Computed values

Calculations on Am6TeO12 (R-3) with r²SCAN yield a Vzz(Te) of 3.92 ×10²¹ V/m² and an asymmetry parameter η of the Te EFG tensor of 0.00.
Calculations on Sr₂ScS₃ (P-3m1) with r²SCAN yield a Vzz(Sr) of -2.13 ×10²¹ V/m², an asymmetry parameter η of the Sr EFG tensor of 0.00, an absolute value of the nuclear quadrupole coupling constant of strontium of 15.7 MHz, a highest Sr NQR frequency of 2.62 MHz, a Vzz(Sc) of 0.27 ×10²¹ V/m² and an asymmetry parameter η of the Sc EFG tensor of 0.00.